TaRu3IrCo3 (space group P-4m2, #115), neutral Co vacancy defect (next to 4 Co, 4 Ir and 4 Ru), simulation box of 32 atoms
functional: DFT-r2SCAN
density of states within about 0.4 eV of the Fermi level: 1.102 states/eV per atom

Sc2ZrAl6 (space group P6/mmm, #191), neutral Al on the Sc site, simulation box of 54 atoms
functional: MS-B86bl
density of states within about 0.4 eV of the Fermi level: 0.370 states/eV per atom

ZrNi3Ge2 (space group P63/mmc, #194), substitutional Ti on the Zr site, on 1 of 6 sublattice sites
functional: DFT-HSE06
density of states within about 0.4 eV of the Fermi level: 0.465 states/eV per atom

Ba2Bi (space group I4/mmm), Sn substituting for Bi, 25% Sn
functional: DFT (LDA)
density of states within about 0.4 eV of the Fermi level: 0.570 states/eV per atom